aluminum orthoborate (C2/m, monoclinic) by a fit to the RPA's screening (on r2SCAN's bands) → reciprocal screening length 1.57 Å⁻¹
Ba3ZrS5 (P4/mmm) by a fit to the RPA's screening (on r2SCAN's bands) → reciprocal screening length 1.21 Å⁻¹
InAuMgS3 (R3m, rhombohedral) by a fit to the RPA's screening (on r2SCAN's bands) → reciprocal screening length 1.24 Å⁻¹
ZnCdTe2 (I-42d, tetragonal) by a fit to the RPA's screening (on r2SCAN's bands) → reciprocal screening length 1.15 Å⁻¹
AlGaO3 (Cc, monoclinic) by a fit to the RPA's screening (on r2SCAN's bands) → reciprocal screening length 1.33 Å⁻¹
ZnKAs (P63/mmc, hexagonal) by a fit to the RPA's screening (on r2SCAN's bands) → reciprocal screening length 1.14 Å⁻¹
ZnYLiAs2 (P3m1, trigonal) by a fit to the RPA's screening (on r2SCAN's bands) → reciprocal screening length 1.23 Å⁻¹
CuNaKAsS4 (I-4, tetragonal) by a fit to the RPA's screening (on r2SCAN's bands) → reciprocal screening length 1.20 Å⁻¹
chalcopyrite copper gallium sulfide (I-42d, tetragonal) by a fit to the RPA's screening (on r2SCAN's bands) → reciprocal screening length 1.30 Å⁻¹
Ga2ZnGeN4 (Pmn21, orthorhombic) by a fit to the RPA's screening (on r2SCAN's bands) → reciprocal screening length 1.41 Å⁻¹
Ga3AsS3 (Pmn21) by a fit to the RPA's screening (on r2SCAN's bands) → reciprocal screening length 1.23 Å⁻¹
TaHfBaKO6 (F-43m, cubic) by a fit to the RPA's screening (on r2SCAN's bands) → reciprocal screening length 1.42 Å⁻¹
TaZrLaSrO4N2 (P21, monoclinic) by a fit to the RPA's screening (on r2SCAN's bands) → reciprocal screening length 1.41 Å⁻¹
Ac2Ge2O7 (P21/c, monoclinic) by a fit to the RPA's screening (on r2SCAN's bands) → reciprocal screening length 1.35 Å⁻¹
SrNaP (P-62m, hexagonal) by a fit to the RPA's screening (on r2SCAN's bands) → reciprocal screening length 1.15 Å⁻¹
V2SnO7 (Pa-3, cubic) by a fit to the RPA's screening (on r2SCAN's bands) → reciprocal screening length 1.21 Å⁻¹